reaction Ir(EtCp)(chd)(g) + 26 H2O(g) → Ir(s) + 13 CO2(g) + 69/2 H2(g), chd: 1,3-cyclohexadiene
functional: ωB97M(2) with measured sublimation enthalpies
remark: the same calculation in ωB97M-V missed its lab check
ΔH_298K for the reaction: 10.73 eV

reaction Ru(EtCp)(dmpd)(g) + 6 HCHO(g) → Ru(s) + 7 C2H2(g) + 6 CO(g) + 9 H2(g), dmpd: 2,4-dimethylpentadienyl
functional: CCSD(T) with measured sublimation enthalpies
ΔH_298K for the reaction: 15.30 eV